t-hafnia(100) surface, 9.0-Å-thick slab by DFT (PBE) (remark: doubtful) -> mean NN distance 2.071 Å, closest atom–atom distance 2.019 Å
rutile titania(100) surface in P4<sub>2</sub>/mnm, #136, 9.2-Å-thick slab by DFT (PBEsol) -> mean NN distance 1.842 Å, distance between the top and bottom atomic planes of the slab 8.784 Å, closest atom–atom distance 1.822 Å
PbBrCl, sheet by DFT (PBE) -> mean NN distance 2.980 Å, thickness t measured between outermost atomic centres 3.402 Å, lattice parameter along the a axis 7.666 Å, b-axis length 13.28 Å, mean Br–neighbor distance (3 nearest neighbors) 3.077 Å, mean Cl–neighbor distance (3 nearest neighbors) 2.939 Å
beta-NOTa(001) surface in P2<sub>1</sub>/c, #14, 7.7-Å-thick slab by DFT (PBE) -> mean NN distance 1.953 Å, distance between the top and bottom atomic planes of the slab 7.343 Å, closest atom–atom distance 1.914 Å
manganese disulfide in P-1, #2, atomically thin sheet, thickness of 2 layers by PBE+D3(BJ) (remark: doubtful) -> mean NN distance 2.214 Å, thickness t measured between outermost atomic centres 9.041 Å, mean layer spacing 5.809 Å
C54 titanium disilicide(100) surface in Fddd, #70, 3.6-Å-thick slab by DFT (PBE) -> mean NN distance 2.459 Å, distance between the top and bottom atomic planes of the slab 2.198 Å, closest atom–atom distance 2.443 Å
MnP-type platinum monogermanide(100) surface, 5.7-Å-thick slab by DFT (PBEsol) -> mean NN distance 2.479 Å, distance between the top and bottom atomic planes of the slab 4.821 Å, closest atom–atom distance 2.476 Å
IrPt in R-3m, (10-10) surface, 4.7 Å film by DFT-LDA -> mean NN distance 2.525 Å, distance between the top and bottom atomic planes of the slab 3.107 Å, closest atom–atom distance 2.459 Å
(11-20) GaVC2 surface in P6_3mc, hexagonal, 5.0 Å thick film by DFT (PBEsol) -> mean NN distance 1.883 Å, distance between the top and bottom atomic planes of the slab 3.464 Å, closest atom–atom distance 1.807 Å
gallium antimonide(100) surface in I-4m2, #119, 13.9-Å-thick slab by DFT (PBE) -> mean NN distance 2.844 Å, distance between the top and bottom atomic planes of the slab 11.32 Å, closest atom–atom distance 2.793 Å
Ge<sub>2</sub>SeSnTe<sub>2</sub>(010) surface in Cm, #8, 10.4-Å-thick slab by DFT (PBEsol) -> mean NN distance 2.691 Å, distance between the top and bottom atomic planes of the slab 8.453 Å, closest atom–atom distance 2.427 Å
nickel monosilicide, (001)-oriented slab, thickness ≈ 9 Å, Pt substituted for the outermost Ni by DFT (PBEsol) -> mean NN distance 2.340 Å, thickness t measured between outermost atomic centres 7.862 Å, nearest-neighbour separation between a substitutional atom and the host film 2.324 Å
copper(II) oxide(101) surface in P4<sub>2</sub>/mmc, #131, 5.0-Å-thick slab by DFT (PBEsol) -> mean NN distance 1.836 Å, distance between the top and bottom atomic planes of the slab 3.501 Å, closest atom–atom distance 1.812 Å
intermetallic Fe<sub>3</sub>Co<sub>2</sub>Ni(110) surface in P4/mmm, #123, 4.0-Å-thick slab by DFT (PBEsol) -> mean NN distance 2.350 Å, distance between the top and bottom atomic planes of the slab 2.129 Å, closest atom–atom distance 2.345 Å
δ′-dititanium nitride(001) surface in I4<sub>1</sub>/amd, #141, 6.7-Å-thick slab by DFT (PBE) -> mean NN distance 2.053 Å, distance between the top and bottom atomic planes of the slab 4.685 Å, closest atom–atom distance 1.996 Å
GeHg<sub>2</sub>O<sub>4</sub> in Fddd, #70, atomically thin sheet, thickness of 2 layers by PBE+D3(BJ) -> mean NN distance 1.858 Å, thickness t measured between outermost atomic centres 5.135 Å, mean layer spacing 3.172 Å